DFT results

At the r2SCAN meta-GGA level, Ag₉Cu₂Ti₁₆ in Fmm2, No. 42 (pair arrangement: intermediate) shows a closest separation of the Cu atom pair of 3.987 Å.
At the r2SCAN meta-GGA level, Pt₇CuBa₄ in C222₁, No. 20 (pair arrangement: intermediate) shows a closest separation of the Cu atom pair of 4.898 Å.